Computed values

Within binary-encounter-Bethe (BEB) theory on G0W0 levels//ωB97X-D3(BJ), gaseous SeH(SiMe3) (name: hydrido(trimethylsilyl)selenium) (remark: not checked against measurements) is found to have an electron energy at the ionization cross section maximum of 64 eV.

Within r²SCAN + one-dimensional multiphonon theory with HSE06 coupling, Ge on Si's site next to interstitial H in beta-Si3N4 (P63/m) (net spin 1 μB at charge -2 and 0 μB at charge -3, in a metastable form at charge -2) (remark: it has rearranged away from the named sites; one charge is never the lowest (negative U); the pair isn't bound at some charges; the repulsion is overstated; such values missed their lab check badly, and real capture can be far faster) is found to have a direct multiphonon-emission cross section for conduction-band electron capture at 300 K, q = -2 of 9.5e-21 cm².

Within RPBE + harmonic transition-state theory on rescaled r²SCAN geometries and vibrations, interstitial C diffusion in V2N (divanadium nitride) (P-31m) (kick-out path with C replacing lattice N, slowest axis, lying in the (001) plane) (remark: not checked against measurements; the lowest interstitial has a host atom off its site, which may take a high barrier to reach; in the undisturbed crystal it would dissolve less, bind to vacancies more strongly and perhaps move faster; one saddle of the network is mostly a move of host atoms, with an assumed prefactor) is found to have a log₁₀ D (D in m²/s) at 100 °C of -42.1, a log₁₀ D (D in m²/s) at 400 °C of -26.3, a log₁₀ D (D in m²/s) at 800 °C of -19.0, an activation energy for diffusion from the Arrhenius slope at 400 °C of 2.61 eV and a base-10 logarithm of the Arrhenius prefactor for diffusion in m²/s at 400 °C of -6.7.

The point defect W_Al in AlN (aluminium nitride) (+2 charge state with 1 unpaired e⁻) was studied in r2SCAN meta-GGA (remark: the force constants are rough), where its on-site IFC of W (softest axis) equals 25.0 eV/Å², its W self-force constant in the principal direction of intermediate stiffness equals 33.8 eV/Å² and its W self-force constant along the stiffest principal axis equals 38.4 eV/Å².

A W_Hf-H_i pair in HfZrO4 (hafnium zirconate) (Pc) (polar orthorhombic phase, Hf and Zr in alternate (001) planes, charge +1, spin 1, about C1 symmetry, nucleus: Hf with 7 O at 2.04 to 2.24 Å, 3.42 Å from the atom with the most spin) was studied in DD-PBE0 on HSE06 geometries (remark: hardly checked against measurements for such a metal; the isotropic part lacks core polarization), where its Hf-177 isotropic HFCC equals 9.41 MHz and its ¹⁷⁷Hf anisotropic hyperfine parameter b (A∥ = a + 2b) equals 0.42 MHz.

Within HSE06+D3(BJ) + transition-state theory with a kT/h prefactor, an O vacancy near the interface of amorphous SiO2 on monolayer MoS2 (4.5 Å into the amorphous SiO2 from interface 1, total charge 0, reaction: Si-Si + H2O → Si-OH + H-Si) (remark: one path at one site in one model; may include a change elsewhere in the stack; the reactants have a lower arrangement; not checked against measurements) is found to have a base-10 logarithm of the zero-point-corrected forward rate in s⁻¹ at 125 °C of -13.4 and a base-10 logarithm of the zero-point-corrected forward rate in s⁻¹ at 400 °C of -2.4.

a lone Ni adatom at a square-microfaceted A step on Ir(111) was studied in transition-state theory on RPBE with r²SCAN+rVV10's prefactor (remark: the same calculation in r2SCAN+rVV10 missed its lab check on barriers; functionals disagree on its spin; the prefactor is assumed, and may be tenfold off), where its rate constant k(25 °C) per path for descent of the step by the exchange mechanism equals 9.2e-05 s⁻¹, its rate constant k(100 °C) per path for descent of the step by the exchange mechanism equals 0.19 s⁻¹, its rate constant k(250 °C) per path for descent of the step by the exchange mechanism equals 1100 s⁻¹ and its rate constant k(400 °C) per path for descent of the step by the exchange mechanism equals 140000 s⁻¹.

A Hf atom (bonded to 4 N, and to 2 O of the surface) of intact adsorbed Hf(NMe2)4 on clean monoclinic HfO2(001) slab (coverage = 0.95/nm2) was studied in r²SCAN ΔSCF on r²SCAN+rVV10 geometries (remark: its lab check passed, but had no case like this; the surface is metastable, as it has a lower form; partly dissociated, with a bond stretched by over 18%; includes a rearrangement of the slab; less sure for a transition metal in a compound), where its ΔBE(Hf 4f7/2) vs. the substrate peak equals -1.07 eV, its initial-state contribution to the Hf 4f7/2 core-level shift relative to the substrate peak equals -1.01 eV and its final-state (screening) contribution to the Hf 4f7/2 binding energy shift from the substrate line equals -0.06 eV.